First-principles data

At the PBEsol level, TiP [P63/mmc] shows a theoretical density of 4.280 g cm⁻³, a mean nearest-neighbour (NN) spacing of 2.487 Å, a lattice parameter along the a axis of 3.375 Å, a cell parameter along the c axis of 12.41 Å and an average of the 6 shortest interatomic distances from the P site of 2.490 Å. Experimentally, it has a density of 4.27 g/cm³ (X-ray) and a = 3.487, c = 11.65 Å (TiP type).